Simulation summary

formula  symmetry  system  functional  remark  result
Cd4Te3Se  P-43m  Se migration by the interstitial mechanism, path: the easiest  r²SCAN+rVV10 on a learned potential's paths  -  migration barrier Em 0.56 eV
Ca3MgSi2O8 (tricalcium magnesium disilicate)  #14  (001) face, O (out of CaO2) termination above CaO (out of CaO2), Si, SiO2, Ca, CaO3, O, Mg, Mg, O, CaO3, Ca, SiO2, Si, CaO2, CaO2 and Si  DFT-r2SCAN  -  vertical relaxation of surface oxygen (negative towards the centre of the slab) -0.19 Å
Ba2In5P5  Pnma  P vacancy, site 4c at 0.38 0.25 0.51, in the growth that favours it most  r²SCAN+rVV10 with HSE06 band edges  -  formation energy with the Fermi level at midgap 1.79 eV
zincblende gallium(III) arsenide  -  (N_As + Cu_Ga) complex  DFT-HSE06  -  complex binding energy for Cu_Ga^× + N_As^× → (Cu_Ga-N_As)^× (positive = bound) 0.17 eV; complex binding energy for Cu_Ga′ + N_As^× → (Cu_Ga-N_As)′ (positive = bound) 0.24 eV; complex binding energy for Cu_Ga′′ + N_As^× → (Cu_Ga-N_As)′′ (positive = bound) 0.27 eV
alpha-quartz silicon dioxide  #154  (Mg_Si + As_Si) complex  DFT-r2SCAN  -  metastable ε(2−/−) − Ev 5.58 eV
CrSb(PO4)2 (001) surface  #11  O termination above P, from the bulk band edges  r²SCAN+U  -  CBM depth below vacuum 6.98 eV
Cs3Pr2PmS6  C2/m  Zr on Pr's site  r²SCAN+rVV10 with HSE06 band edges  further charges may be stable  free-to-bound emission linewidth at 300 K (hole capture in charge state 0) 0.34 eV
C18H20Cu2I2N2O4S2 (10-1) surface  #2  OH (out of O2H) termination above O (out of O2H) and H  r²SCAN+rVV10  -  vertical relaxation of surface oxygen (negative towards the centre of the slab) 0.16 Å; vertical relaxation of surface hydrogen (negative towards the centre of the slab) 0.21 Å
NbRuP  #62  isolated Bi solute atom  DFT-r2SCAN  it replaces P  solution enthalpy at the solid solubility limit 2.79 eV; solute misfit volume 15.1 Å³ per solute atom
SrTe2F10  #15  F_i  DFT-HSE06  -  ε(0/+) − Ev 2.20 eV; donor ionization energy (0/+) 4.36 eV; acceptor ionization energy (−/0) 2.24 eV; Ec − ε(−/0) 4.31 eV
Hf6FeGa2 (10-10) surface  #189  Hf termination above Ga  DFT-r2SCAN  -  azimuthally averaged tensile surface stress -0.2 N/m
ZrTe5  Cmcm  (010) surface, ending in 2 Te over Te  r²SCAN+rVV10  -  cleavage energy 17.3 meV/Å^2; azimuthally averaged tensile surface stress -0.1 N/m
La2ZnSnO6 (10-14) surface  #148  2 O termination above La2ZnSnO2, from the bulk band edges  DFT-HSE06  -  valence band maximum below the vacuum level 6.87 eV
Co(OH)2 (cobaltous hydroxide)  #12  (110) face, OH termination above Co, from the bulk band edges  r²SCAN+U+rVV10  -  valence band maximum below the vacuum level 4.54 eV
MgTiCo4  F-43m  (111) surface, ending in half a plane of Mg over Co  DFT-r2SCAN  -  WF 4.02 eV
Ti4TaC5 (001) surface  #87  Ti4TaC5 termination above Ti4TaC5  DFT-r2SCAN  -  surface energy per unit area 1.71 J m⁻²
CuSbAs2  #122  V_Cu^×, Cu-rich  r²SCAN+rVV10  -  defect formation energy 0.58 eV
GeAsSe  Pnna  As vacancy  r²SCAN+rVV10 with HSE06 band edges  -  ε(+/2+) − Ev 0.10 eV; Ec − ε(+/2+) 2.16 eV; ε(0/+) − Ev 0.70 eV; donor ionization energy (0/+) 1.57 eV; acceptor ionization energy (−/0) 0.87 eV; Ec − ε(−/0) 1.40 eV
GeNb2O6  #9  -  DFT-r2SCAN  -  formation enthalpy -2.53 eV per atom
Al2AsP  #115  Ni_Al, in the growth that favours it most  r²SCAN with HSE06 band edges  -  formation energy (charge +3, Fermi level at VBM) 2.47 eV; formation energy (charge +2, Fermi level at VBM) 1.91 eV; formation energy (charge +1, Fermi level at VBM) 1.63 eV; formation energy (charge 0, Fermi level at VBM) 1.88 eV; formation energy (charge -1, Fermi level at VBM) 2.82 eV; formation energy (charge -2, Fermi level at VBM) 4.98 eV
SrCaZnP2  Cmc21  La on Ca's site  DFT-HSE06  -  ε(0/+) − Ev 0.97 eV; donor ionization energy (0/+) 0.03 eV
Gd3CuSiS7  P63  (11-20) surface, ending in Gd (out of GdS) over Gd, S (out of GdS) and S, from the bulk band edges  DFT-HSE06  -  CBM depth below vacuum 2.00 eV
silicon-I  -  (F_i + V_Si) complex  DFT-HSE06  -  total magnetization for charge state q = +1 0 μB; total magnetization for charge state q = 0 1 μB
Ag3Ga2AlSe6 (105) surface  #82  Ag termination above Se, Ag, AlSe, Se, GaSe, Ag, Se, Ag and AlSe and, on the other side, GaSe termination above Se, GaSe, Ag, Se, Ag and GaSe  DFT-r2SCAN  -  average surface formation energy 0.40 J m⁻²; position of filled surface states above the valence band edge 0.17 eV; average tensile surface stress (τ11 + τ22)/2 0.2 N/m